DFT results

compound & space group & system & method & ionization potential [eV] & experiment \\
\hline
c-silicon & - & (001) slab, 12.2 Å film, hydrogen-capped & HSE06@PBE & 5.33 & - \\
diamond cubic tin & - & (001) slab, 13.1 Å film, hydrogen-capped & DFT-PBE & 4.58 & - \\
wurtzite cadmium telluride & P6$_3$mc, no. 186 & (11-20) slab, 9.4 Å film & DFT-PBEsol & 5.48 & CdTe (F-43m): ionisation energy = 5.8 eV \\
gallium aluminum phosphide GaAl$_4$P$_5$ & R3m, no. 160 & (11-20) slab, 3.9 Å film & PBEsol+D3 & 5.78 & - \\